{"compound": "amorphous SiO2 with 4.1 OH/nm²", "system": "reaction O-H* + SiH3(NiPr2) → O-SiH3* + HNiPr2 (first ligand exchange), periodic surface cell, 1.45 nm²", "method": "ωB97M-V//r2SCAN+rVV10 with a CCSD(T) cluster correction", "remark": "r2SCAN+rVV10 missed its lab check on barriers; one patch of a glass that a learned potential made; the reference surface relaxed to a lower form", "activation barrier (from the adsorbed state) [eV]": 0.20, "transition-state energy (relative to the separated reactants) [eV]": -0.89, "reverse barrier (from the adsorbed products) [eV]": 0.38, "overall barrier (largest rise from any state to a later one, desorption included) [eV]": 0.54}
{"compound": "otherwise saturated H/Si(001)-(2×1) surface", "system": "reaction SiF4(g) → SiF3* + F* (dissociative adsorption) at the two atoms of one dimer (bare Si and bare Si), slab area 2.36 nm² per cell", "method": "r2SCAN+rVV10", "remark": "this method missed its lab check on barriers", "activation barrier (from the adsorbed state) [eV]": 0.31, "transition-state energy (relative to the separated reactants) [eV]": 0.03, "reverse barrier [eV]": 2.03, "overall barrier (largest rise from any state to a later one) [eV]": 0.31}